DFT results

We ran r2SCAN on HSE06 geometries on C on B's site next to Si on B's site in BN in F-43m (charge +1, spin 1/2, about Cs symmetry, nucleus: B with 4 N at 1.54 to 1.60 Å, 2.59 Å from the atom with the most spin, mean of 2 alike) (remark: this charge is never the stable one; in a test radical the isotropic part was over 25% off the all-electron value) and found that its a_iso(¹¹B) is 6.28 MHz and its ¹¹B anisotropic hyperfine constant b (A∥ = a + 2b) is 1.31 MHz.